Computed values

Compound & Space group & System & Functional & Remark & Result \\
\hline
amorphous GaZnO_x (Ga/Zn = 2/1) & - & O atom (bonded to 2 Ga and 1 Zn; 3.68 Å from the defect) at an O vacancy (charge +2; the missing O was bonded to 2 Ga and 1 Zn; nearest metals Zn at 1.9 Å, Ga at 1.9 Å, Ga at 3.0 Å, Zn at 3.3 Å and Ga at 3.5 Å) & HSE06 on r2SCAN geometries & such values missed their lab check; a learned potential made the glass & quadrupole coupling C_Q of ¹⁷O 5.65 MHz \\
chd adsorbed on Mo(110) precovered with 5.3 Br per nm² & - & 1.12 nm² cell, chd: 1,3-cyclohexadiene & rev-vdW-DF2 & the layer rearranges into a higher form than its reference, and a lower one may exist & shortest bond from adsorbate C to surface Mo 2.22 Å; shortest bond from adsorbate H to surface Mo 1.95 Å; longest C-C bond length within the adsorbate 1.53 Å; C-H bond length within the adsorbate 1.17 Å \\
PdSi (palladium monosilicide) & Pnma, orthorhombic & suspended 0.99 nm diameter [010]-oriented nanowire, 18 atoms per repeat, as Pd9Si9, 300 K, current along the wire & PBEsol + non-self-consistent spin-orbit coupling on rescaled r2SCAN geometries & not checked against measurements & ballistic conductance 4.52 G₀; ballistic conductance per cross-sectional area 0.459 ×10¹⁵ S/m²; ratio to the bulk's ballistic conductance per area 0.933; ratio to the bulk's conductivity (at the same constant relaxation time) 0.601 \\
clean Ge(111)-2×2 with adatoms & - & reaction NH3(g) → NH2* + H* (dissociative adsorption; NH2 goes to the Ge adatom and H to the Ge rest atom) at an adatom and the nearest rest atom (bare Ge and bare Ge), 1.66 nm² cell & RPBE//r2SCAN+rVV10 & r2SCAN+rVV10 missed its lab check on barriers & activation barrier (from the adsorbed state) 1.02 eV; transition-state energy (relative to the separated reactants) 0.90 eV; reverse barrier 0.88 eV \\
Ni$_{2}$Al$_{3}$ & P-3m1, trigonal & Au-for-Al substitution ($\mathrm{Au_{Al}}$), the lowest of the inequivalent sites, rich limits set by the pure elements or spontaneous vacancies, ignoring other compounds & DFT-r2SCAN & not checked against measurements & solution energy (Ni-rich, Au from bulk Au) 0.12 eV; solution energy (Al-rich, Au from bulk Au) 1.19 eV \\
clean TiN(100) surface & - & ordered monolayer of the phosphonic acid C6H2F5O3P (R-PO(OH)2 → RPO3H* + ½ H2, R = pentafluorophenyl), 2.8 molecules per nm², 1 per cell & r2SCAN+rVV10 on rev-vdW-DF2 geometries & not checked against measurements & reaction energy per molecule (from the uncoated surface and the gas, negative if favourable) -3.48 eV; work function of the uncoated surface 2.80 eV \\
amorphous 5:1:3 indium-gallium-zinc oxide & - & O atom (bonded to 3 In and 1 Ga; to 2 In and 1 Ga without the defect; 3.52 Å from the defect) at interstitial H (charge -1; as a hydroxyl; nearest metals Zn at 2.6 Å, Zn at 2.6 Å, In at 2.6 Å, In at 2.6 Å and Ga at 2.7 Å) & LAK on r2SCAN geometries & such values missed their lab check; a learned potential made the glass; metals trap two of the electrons, and in HSE06 such forms are almost never as stable as charge +1; includes a lasting rearrangement of the glass; the sign means little, as η is near 1 & quadrupole coupling C_Q of ¹⁷O -2.79 MHz \\
V2AlC & P63/mmc & N trapped at a vacancy of Al, N next to 2 Al and 2 V & DFT-r2SCAN & - & Bader charge of N -1.94 e; Bader volume of N 14.4 Å³ \\
C on Ga's site with added H near the interface of Al2O3 on GaN(0001) & - & 1.3 Å into the GaN from interface 1, the Ga face, (0001), of GaN against Al2O3 & HISS & one site in one model; a metastable level in HSE06; the passivant doesn't stay bonded at the defect; its depth differs with its charge; the same calculation in HSE06 missed its lab check & transition level above valence band of GaN (+2/+1) 2.72 eV \\
gaseous GeMe3(OCH2CF3) & - & name: trimethyl(2,2,2-trifluoroethoxy)germane & G0W0@ωB97X-D3(BJ)//ωB97X-D3(BJ) & - & binding energy of occupied level 1 (counted from the highest, with levels of like energy grouped) 10.2 eV; binding energy of occupied level 2 (counted from the highest, with levels of like energy grouped) 10.8 eV; binding energy of occupied level 3 (counted from the highest, with levels of like energy grouped) 11.6 eV; binding energy of occupied level 4 (counted from the highest, with levels of like energy grouped) 14.0 eV; binding energy of occupied level 5 (counted from the highest, with levels of like energy grouped) 14.1 eV; binding energy of occupied level 6 (counted from the highest, with levels of like energy grouped) 14.5 eV \\
the gas-phase protolysis NbH2F3 + H2 → NbH3F2 + HF & - & - & transition-state theory with Eckart tunneling on r2SCAN-D4//ωB97X-D3(BJ) & the same calculation in ωB97M-V missed its lab check on rates & log10 of the rate constant in cm³ molecule⁻¹ s⁻¹ (100 °C, high-pressure limit) -29.0; log10 of the rate constant in cm³ molecule⁻¹ s⁻¹ (200 °C, high-pressure limit) -25.3; log10 of the rate constant in cm³ molecule⁻¹ s⁻¹ (300 °C, high-pressure limit) -23.0; log10 of the rate constant in cm³ molecule⁻¹ s⁻¹ (400 °C, high-pressure limit) -21.3 \\
CF$_{2}$ on Pt(111) with one fcc-hollow O per four surface Pt atoms in a (2×2) arrangement & - & coverage 0.94 per nm², reacted: COF2 (with O from the surface, unbound) & rev-vdW-DF2 & not checked against measurements; other products may be lower & reactive adsorption energy from the gas (negative if exothermic) -3.30 eV \\
wurtzite zinc(II) oxide & P6$_{3}$mc, hexagonal & N–Na complex ($\mathrm{N_{O}}$–$\mathrm{Na_{Zn}}$), charge +2, spin 1, about C1 symmetry, nucleus: O with 4 Zn at 1.93 to 1.98 Å, 3.15 Å from the atom with the most spin & PBEsol on HSE06 geometries & - & isotropic ¹⁷O hyperfine coupling a -4.77 MHz; axial ¹⁷O hyperfine coupling b (A∥ = a + 2b) -1.81 MHz; quadrupole coupling eQVzz/h of ¹⁷O -0.49 MHz; net spin on the atom (in its Voronoi cell) 0.021 electrons \\
the aqueous cleavage of the Zr-N bond of Zr(OH)3-NHZr(OH)3 (a cluster model of the oxidised surface of a nitride of Zr) by HCl & - & 3 further explicit waters, etchant at 1 mol/L, its parts already together, a path on which the metal first binds the new group & ωB97M-V/C-PCM//B3LYP-D4 & this method missed its lab check; includes the metal's uptake of water; the metal may hold too few waters; forms with a further bridge, which can be much lower, were left out & Gibbs energy of the second transition state relative to the separated reactants (Zr-N breaks, 25 °C) -200.4 kJ/mol \\
N diffusion in Ru toward the stepped (10-15) surface & - & the most weakly bound atom of an adsorbed layer of 9.9 N atoms/nm² (10 per cell), with the others left on the surface, from its most stable site 2.15 to 4.3 Å deep to that up to 2.15 Å deep & BEEF-vdW + harmonic transition-state theory on rescaled rev-vdW-DF2 geometries and vibrations & not checked against measurements & log10 of the rate constant in s⁻¹ (200 °C) 2.8; log10 of the rate constant in s⁻¹ (300 °C) 4.5; log10 of the rate constant in s⁻¹ (400 °C) 5.8 \\
an extra Fe atom in hydrogenated amorphous silicon nitride (SiN:H) with 20% H & - & mean over cells' lowest sites & HSE06 on r2SCAN geometries & not checked against measurements; the glass is a bond-switching model; the guest binds to a flaw of the glass in some cells; inside a band & transition level above valence band (+3/+2) -0.36 eV \\
surface reaction SiH$_{2}$I$_{2}$_ad → SiHI$_{2}$_ad + H_ad on Si-terminated WSi$_{2}$(112) (tetragonal phase) in the presence of 5.6 coadsorbed I per nm² & - & 1.24 nm² cell & harmonic transition-state theory on rev-vdW-DF2 & this method missed its lab check on clean surfaces' barriers; the surface itself rearranges; the layer has a lower arrangement that the search missed; the barrier may be too high, as the path starts above the reactants' lowest state; the layer rearranges into a higher form than its reference, and a lower one may exist; may include a further rebuilding of the surface; a lower path, on which other bonds change too, may exist & log10 of the forward rate constant in s⁻¹ (200 °C) -11.3; log10 of the forward rate constant in s⁻¹ (300 °C) -7.1; log10 of the forward rate constant in s⁻¹ (400 °C) -4.2 \\
H/Si$_{0.5}$Ge$_{0.5}$(100)-(2×1) at a coverage of one H on each dimer atom & - & etch step (*Ge)2(*SiH)Ge• + CCl4(g) → (*Ge)2(*SiH)GeCl + CCl3(g) (the dangling bond taking Cl from CCl4), 1.22 nm² cell & r2SCAN+rVV10 & one random arrangement of the alloy & zero-point correction to the activation barrier (from the adsorbed state) -0.03 eV; zero-point correction to the transition-state energy (relative to the separated reactants) -0.02 eV; zero-point correction to the adsorption energy before reaction 0.01 eV; zero-point correction to the reaction energy (from the separated reactants to the separated products) -0.02 eV \\
H-terminated Si(100)-(2×1) (one H per dimer atom) & - & etch step H2O2(g) → H2O (near the surface, with no covalent bond to it) + O (on the site's neighbour Si and a further Si), with the surface's Si-Si parted (the first reaction of H2O2 near the Si-Si back bond of (*Si)2(*SiH)SiH; biaxially strained by +2%), 1.23 nm² cell & RPBE//r2SCAN+rVV10 & not checked against measurements & adsorption energy before reaction (negative if bound) 0.11 eV; reaction energy (from the separated reactants to the product) -4.15 eV \\
amorphous Ta2O5 with 4.7 OH per nm² & - & reaction O-H* + O-AlCl2* → (O)2AlCl* + HCl (later ligand exchange; following O-H* + AlCl3 → O-AlCl2* + HCl; the grafted Al is bonded to one O and two OH of the surface), 1.27 nm² cell & transition-state theory on r2SCAN+rVV10 & this method missed its lab check on barriers; one patch of a glass that a learned potential made; the products lie above the transition state & log10 of the rate constant of crossing the barrier in s⁻¹ (100 °C) -0.3; log10 of the rate constant of crossing the barrier in s⁻¹ (200 °C) 2.5; log10 of the rate constant of crossing the barrier in s⁻¹ (300 °C) 4.4; log10 of the rate constant of crossing the barrier in s⁻¹ (400 °C) 5.7 \\
gas-phase dissociative ionization e⁻ + AsMe2(OSiMe3) → AsMe(OSiMe3)⁺ + CH3 + 2 e⁻ & - & - & ωB97M-V//ωB97X-D3(BJ) & not checked against measurements & thermochemical threshold energy at 0 K 9.78 eV \\
adsorbate-free Co (0001) facet & - & surface Co atom (bonded to H and 9 Co; 0.1 Å above the adsorbate-free surface's top heavy atom) beside intact adsorbed SiH(NMe2)3, coverage 1.19 per nm² & r2SCAN+rVV10 & at best metastable, as a reacted form is lower & bond length Co-H 1.68 Å; shortest bond length Co-Co 2.46 Å; longest bond length Co-Co 2.50 Å \\
amorphous In-Ga-Zn oxide (In:Ga:Zn = 2:3:1) & - & metal with a share of the trapped electrons at an O vacancy holding one H (charge -1; with two electrons trapped on metals) & DFT-r2SCAN & such values missed their lab check; a learned potential made the glass; some sites may ionize in a larger cell; some sites aren't minima in HSE06; some sites include a lasting rearrangement of the glass; most sites are probably less stable than at charge +1 & size of the quadrupole coupling C_Q of ⁷¹Ga (mean over 24 sites where that is Ga) 20.7 MHz; size of the quadrupole coupling C_Q of ⁷¹Ga (lowest of 24 sites where that is Ga) 7.3 MHz; size of the quadrupole coupling C_Q of ⁷¹Ga (highest of 24 sites where that is Ga) 35.0 MHz; scatter (1σ) of the size of the quadrupole coupling C_Q of ⁷¹Ga (over 24 sites where that is Ga) 7.5 MHz \\
monoclinic gallia & - & Pb-for-Ga substitution ($\mathrm{Pb_{Ga}}$), octahedral Ga site, charge +1, no free-carrier scattering, 1e20 defects/cm³, averaged over directions & r2SCAN + T-matrix and Boltzmann transport & this method missed its lab check on dopants that give free carriers; the defect's scattering is probably a little low; probably a little high, from the phonon mesh & reduction of the lattice thermal conductivity at 300 K 25 %; added thermal resistivity at 300 K 18 m K/kW \\
amorphous In-Ga oxide (In:Ga = 1:5) & - & O atom (bonded to 3 Ga at 1.81 to 1.99 Å), defect-free, quenched sample 4 & LAK on r2SCAN geometries & such values missed their lab check; a learned potential made the glass; the sign means little, as η is near 1 & quadrupole coupling C_Q of ¹⁷O 5.13 MHz \\
amorphous 1:3:6 indium-gallium-zinc oxide & - & 18 non-hydroxyl O atoms (those within 4 Å of the defect) at an O vacancy holding two H (charge +2; as one H on metal and a hydroxyl; the missing O was bonded to 4 Zn; nearest metals Zn at 1.8 Å, Zn at 2.1 Å, Zn at 2.7 Å, Zn at 2.9 Å and Ga at 3.5 Å) & DFT-r2SCAN & not checked against measurements; a learned potential made the glass; without the cell's charged background, about 0.2 eV higher per unit of positive charge & mean initial-state O 1s binding-energy shift (relative to the same atoms without the defect) 0.23 eV \\
amorphous In-Ga-Zn oxide (In:Ga:Zn = 1:1:4) & - & O atom (neighbours Ga at 1.82 Å (which has 5 O), Zn at 1.91 Å (4 O), In at 2.10 Å (6 O)), defect-free, quenched sample 6, 1 eV broadening, energy scale calibrated to ZnO's measured peak & r2SCAN with a full core hole & such values missed their lab check; a learned potential made the glass & onset of the O K-edge absorption (where the cross-section reaches 0.25 Mb) 532.10 eV; centroid of the O K-edge absorption (over 528 to 548 eV) 538.74 eV; peak energy of the O K-edge absorption (1st of 3 peaks) 533.9 eV; peak energy of the O K-edge absorption (2nd of 3 peaks) 537.6 eV; peak energy of the O K-edge absorption (3rd of 3 peaks) 544.1 eV \\
m-zirconium oxide & - & Mg–Si complex ($\mathrm{Mg_{Zr}}$–$\mathrm{Si_{Zr}}$), charge -2, C1 symmetry, local vibrational mode: the 2nd highest of 3, mainly a stretch of O-Si & DFT-r2SCAN & its lab check passed, but had no case like this; the structure may be metastable in r2SCAN & isotope shift of the harmonic wavenumber (³⁰Si in place of ²⁸Si at the defect's Si) -7.6 cm-1; isotope shift of the harmonic wavenumber (¹⁸O in place of ¹⁶O at an O 1.64 Å from the defect's Si) -31.1 cm-1 \\
the reaction Cu(hfac)2(g) + Al(CH3CH(CH2)CH3)3(g) → CuAl(s) + 2 Hhfac(g) + 1/2 CH3CH(CH3)CH3(g) + 5/2 CH3C(CH2)CH3(g) & - & Hhfac: hexafluoroacetylacetone (enol), hfac: hexafluoroacetylacetonate & RPBE//rev-vdW-DF2 & this method missed its lab check, putting depositions too far uphill & electronic reaction energy -0.69 eV; reaction free energy with each gas at 1 bar (200 °C) -3.24 eV; reaction free energy with each gas at 1 bar (300 °C) -3.73 eV; reaction free energy with each gas at 1 bar (400 °C) -4.21 eV \\
monoclinic HfO2 & P21/c & F on O's site next to Sn on Hf's site, charge 0, spin 1/2, on the O site with 3 Hf at a mean 2.08 Å, about C1 symmetry, nucleus: F with 2 Hf at 2.08 to 2.21 Å and 1 Sn at 2.34 Å, part of the defect, 2.34 Å from the atom with the most spin & DFT-HSE06 & this charge is never the stable one & net spin on the atom (in its Voronoi cell) 0.056 electrons; net s spin on the atom (in its PAW sphere) 0.005 electrons; net p spin on the atom (in its PAW sphere) 0.023 electrons \\
zinc-blende InP & F-43m & interstitial N, neutral, 1 unpaired electron, 1e20 defects/cm³ & HSE06 (partly with r2SCAN force constants) + T-matrix and Boltzmann transport & the same calculation in r2SCAN missed its lab check; leaves out scattering by the defect's spin or reorientation; from a small supercell, whose images affect the defect strongly; rough, as an atom is too loosely held to be harmonic & lattice thermal conductivity at 300 K (free paths limited by boundaries to 20 nm) 3.92 W/(m K); lattice thermal conductivity at 300 K (free paths limited by boundaries to 100 nm) 8.63 W/(m K); lattice thermal conductivity at 300 K (free paths limited by boundaries to 1000 nm) 16.4 W/(m K) \\
V_O filled by one H in amorphous In-Sn-O, In:Sn = 5:1 & - & charge -1, with H bonded to In at 1.91 Å, In at 1.96 Å, and 2.56 Å from the nearest O & DFT-r2SCAN & a learned potential made the glass; this method's wavenumbers just missed their lab check & highest harmonic wavenumber of H 1446 cm-1; Bader charge of H -0.50 e \\